HfZrTaTe6 [Cm] | r²SCAN+D3(BJ) | volumetric mass density 7.452 g/cc | mean nearest-neighbour distance 2.837 Å | unit-cell parameter a 17.84 Å | unit cell dimension b 3.860 Å | cell length c 8.306 Å | β (conventional cell) 108.7 degrees
Y2Pt2Bi (100) [P4/mbm], 3.9-Å-thick slab | DFT (r2SCAN) | mean nearest-neighbour distance 2.919 Å | slab thickness between the outermost nuclei 2.901 Å | smallest interatomic separation 2.855 Å
ZnMoO4 [P2/c], Ta at the Mo position, site fraction 1/4 | DD-r²SCANH | theoretical ε(lowest unoccupied) − ε(highest occupied) 0.000 eV | cell spin magnetic moment 1 μB | maximum atom-resolved spin moment 0.198 μB
Cd2Mn3O8 (110) [C2/m], 5.0-Å-thick slab | HISS (remark: not the ground state) | maximum atom-resolved spin moment 2.848 μB
Zr5Fe4Rh (101) [P4/mmm], 6.2-Å-thick slab | SevenNet-l3i5 (machine-learned potential) | specific surface energy 1.91 J m-2
YRh2B2C [I4/mmm], (100) surface, 5.6 Å film | DFT (PBEsol) | D(E) averaged from about 0.2 eV below to about 0.2 eV above E_F 0.403 states/eV per atom
Ge5Si2 [Cm], P at the Si position (site 3 of 4), site fraction 1/12 | PET-OMat-S (machine-learned potential) | substitution energy E_sub 0.29 eV
Ga4NP3 [R3m], Sb at the P position (site 2 of 3), site fraction 1/12 | DFT (r2SCAN) | substitution energy E_sub 1.77 eV